Calculated properties

| formula | case | theory | remark | result |
|---|---|---|---|---|
| bare W(110) | reaction HfCp(NMe2)3 → Hf(C5H5)(NMe2)2* + NMe2* (HfCp(NMe2)3 = (cyclopentadienyl)tris(dimethylamido)hafnium) at a full inhibitor layer of 3-hexyne (bound by hexyne → C6H9* + ½ H2; 3.4 per nm²), 1.48 nm² cell | r2SCAN+rVV10 | not checked against measurements; from a constrained structure, not a true saddle; the inhibitors move aside, over an unknown barrier | transition-state energy relative to the separated reactants 4.00 eV; activation barrier from the adsorbed state 4.82 eV; transition-state energy difference between the inhibited and uninhibited surfaces (inhibited − uninhibited, each at its best site) 6.96 eV |
| amorphous HfO2 with 6.7 OH per nm² | reaction O-H* + SiPh(OMe)3 → O-SiPh(OMe)2* + MeOH (SiPh(OMe)3 = trimethoxy(phenyl)silane), 1.19 nm² cell | HSE06-D3(BJ)//r2SCAN+rVV10 | r2SCAN+rVV10 missed its lab check on barriers; one patch of a glass that a learned potential made; the saddle covers only part of the step | transition-state energy relative to the separated reactants -1.06 eV |
| amorphous SiO2 with 4.1 OH per nm² | reaction [C4H7O2]* + HfCp(NMe2)3 → NMe2* + [C4H7O2]Hf(C5H5)(NMe2)2 (HfCp(NMe2)3 = (cyclopentadienyl)tris(dimethylamido)hafnium) at a full inhibitor layer of butanoic acid (bound by nPrCOOH + OH* → C4H7O2* + H2O; 3.4 per nm²), 1.45 nm² cell | HSE06-D3(BJ)//r2SCAN+rVV10 | not checked against measurements; from a constrained structure, not a true saddle; one patch of a glass that a learned potential made; the slab has a lower form | transition-state energy relative to the separated reactants 1.45 eV; activation barrier from the adsorbed state 2.35 eV |
| bare (0001) face of ruthenium | reaction Hf(OtBu)4 → C16H35HfO4* + H* (by C-H scission; Hf(OtBu)4 = tetrakis(tert-butoxo)hafnium) at a full inhibitor layer of acetic acid (bound by AcOH → C2H3O2* + ½ H2; 7.6 per nm²), less one molecule per cell,, 1.57 nm² cell | r2SCAN+rVV10 | not checked against measurements | transition-state energy relative to the separated reactants 1.15 eV; activation barrier from the adsorbed state 1.91 eV; transition-state energy difference between the inhibited and uninhibited surfaces (inhibited − uninhibited, each at its best site) 3.46 eV; ΔEr for forming the adsorbed products from the non-interacting reactants 0.63 eV |
| OSG network (SiCOH) of composition Si32C16O48H32 whose bridging units are 25% CH2 | reaction Si-O + NH3 → Si-NH2 + H-O of one molecule with one Si-O bond, at one 1.62 Å bond picked as typical, with the attacked Si bonded to 4 O, and the leaving O to 2 Si at an angle of 136° to the bond | r2SCAN on r2SCAN+rVV10 geometries | barely checked against measurements; the glass is a bond-switching model; probably about 0.2 eV too low, to judge by coupled cluster on molecules | ΔE‡ (relative to the separated gas molecule and glass) 2.28 eV; ETS − E(lowest state of the molecule beside the bond) 2.22 eV |
| bare Mo(110) | reaction [S]* + MoO2Cl2 → Cl* + [S]MoO2Cl* at a full inhibitor layer of hexanethiol (bound by HexSH → C6H13* + S* + ½ H2; 2.6 per nm²), 1.54 nm² cell | r2SCAN+rVV10 | not checked against measurements; from a constrained structure, not a true saddle | transition-state energy relative to the separated reactants -2.09 eV; activation barrier from the adsorbed state 0.42 eV |
| amorphous Al2O3 with 7.2×10¹⁴ OH/cm² | reaction CoCp(CO)2 → Co(C5H5)(CO)* + CO (CoCp(CO)2 = dicarbonyl(cyclopentadienyl)cobalt), 1.11 nm² cell | optB88-vdW//r2SCAN+rVV10 | r2SCAN+rVV10 missed its lab check on barriers; one patch of a glass that a learned potential made; the slab has a lower form | transition-state energy relative to the separated reactants 0.61 eV |
| hydrogenated amorphous silicon carbonitride (SiCN:H) with 39% H (modelled as Si36N22C28H54) | reaction Si-CH3 + CH3OH → Si-OCH3 + CH4 of one molecule with one Si-CH3 bond, at one 1.87 Å bond picked for a low transition state, with the attacked Si bonded to 2 N and 2 C, and the leaving C to 3 H and 1 Si at angles of 109°, 110° and 114° to the bond | r2SCAN on r2SCAN+rVV10 geometries | barely checked against measurements; the glass is a bond-switching model; probably about 0.2 eV too low, to judge by coupled cluster on molecules | ΔE‡ (relative to the separated gas molecule and glass) 1.62 eV; ETS − E(lowest state of the molecule beside the bond) 1.66 eV |
| amorphous TiO2 with 4.1 OH per nm² | reaction [C4H10O3P]* + Ru(tmm)(CO)3 → [C4H10O3P]Ru(tmm)(CO)2* + CO (Ru(tmm)(CO)3 = tricarbonyl(trimethylenemethane)ruthenium) at a full inhibitor layer of butylphosphonic acid (bound by BuPO3H2 + OH* → PC4H10O3* + H2O; 3.4 per nm²), less one molecule per cell,, 1.46 nm² cell | r2SCAN+rVV10 | not checked against measurements; a lower path may exist; a spectator ligand has slipped on or left its metal; from a constrained structure, not a true saddle; one patch of a glass that a learned potential made; the constraint may raise the top; the reference layer relaxed to a lower form; the true top may be higher | transition-state energy relative to the separated reactants 1.42 eV; activation barrier from the adsorbed state 1.96 eV |
| amorphous silicon oxycarbide with 9% C and no H (modelled as Si42C10O64) | reaction Si-O + H2O → Si-OH + H-O of one molecule with one Si-O bond, mean over 3 typical bonds | r2SCAN on r2SCAN+rVV10 geometries | barely checked against measurements; the glass is a bond-switching model; probably about 0.2 eV too low, to judge by coupled cluster on molecules; at some sites the attacked bond doesn't fully break | ΔE‡ (relative to the separated gas molecule and glass) 1.71 eV |
| bare (100) face of TiN | reaction MoO2Cl2 → MoO2Cl* + Cl* at a full inhibitor layer of trichloro(propyl)silane (bound by Si(nPr)Cl3 → SiC3H7Cl2* + Cl*; 1.7 per nm²), less one molecule per cell,, 1.78 nm² cell | rev-vdW-DF2//r2SCAN+rVV10 | not checked against measurements; its electronic state is in doubt | transition-state energy relative to the separated reactants -2.60 eV; activation barrier from the adsorbed state 1.06 eV; transition-state energy difference between the inhibited and uninhibited surfaces (inhibited − uninhibited, each at its best site) 0.65 eV; ΔEr for forming the adsorbed products from the non-interacting reactants -2.75 eV |
| amorphous TiSi2O6 | reaction Ti-O + H2O → Ti-OH + H-O of one molecule with one Ti-O bond, at one 1.75 Å bond picked for a low transition state, with the attacked Ti bonded to 4 O, and the leaving O to 2 Ti at an angle of 99° to the bond | rev-vdW-DF2 on r2SCAN+rVV10 geometries | barely checked against measurements; a learned potential made the glass; other bonds change too; probably about 0.2 eV too low, to judge by coupled cluster on molecules; the search is unsure in glasses with a metal; the attacked bond doesn't fully break; counted from a lower form of the glass | ΔE‡ (relative to the separated gas molecule and glass) -0.18 eV |